* a free-standing (001) film of 6 cation layers cut from monoclinic (P21/c) ZrO2, 2×1 cell, bare, doped with 1 N for O and 1 F for O per 54 Å² cell, dopants in the second cation layer: r2SCAN+rVV10 (remark: this method missed its lab check) dopant segregation energy ΔE_seg from the middle of the film (negative when favoured) -0.052 eV per N